PBEsol gives CsLiCuAgBr₄ (C2, No. 5) an electron effective mass m* of 0.54 m0.
PBEsol predicts that La₂SeSHF (P3m1, No. 156) (1 + 1 superlattice) has a harmonic mean of the directional hole effective masses of 1.274 m0, a shear modulus (VRH average) of 50.31 GPa, a polycrystalline Young's modulus (Hill) of 126.5 GPa, a maximum phonon frequency at Γ (simulation cell) of 981.5 1/cm, a Poisson's ratio (Hill) of 0.258 and a v_L (polycrystal) of 5.078 km/s.